First-principles data

Compound; Symmetry; Method; Result; measured
Zn3CoO4; P3m1; r²SCAN; "largest local moment 2.36 μB; μ0M 0.00 T; ferromagnetic stabilization energy relative to the lowest competing magnetic order -65 meV per magnetic atom"; -
Ba2FeAl3O8; P3; r2SCAN+U; V/N 15.3 A^3/atom; -
molybdomenite (PbSeO3); -; HSE; calculated smallest direct band-gap energy Eg,dir 4.12 eV; band gap 3.17 eV
TiBeLu2O6; Pc; r2SCANh; "calculated smallest direct band-gap energy Eg,dir 4.80 eV; density ρ 8.09 g/cm³"; -